Within DFT-PBEsol, the band of the bend of OH bonded to Si (mixed with the Si-O stretch of OH bonded to Si; motion of the slab's own bonds; 4 modes per cell) at the reacting site before the step O-H* + RuCpEt(CO)2 → O-Ru(C5H5)(CO)2* + C2H6 on α-cristobalite SiO2(101) with 4.9 single silanols per nm² (1.6 nm² cell) (remark: not checked against measurements; rough, from few k-points) is found to have a sum of the two in-plane components of the infrared intensity per cell of 410 km/mol.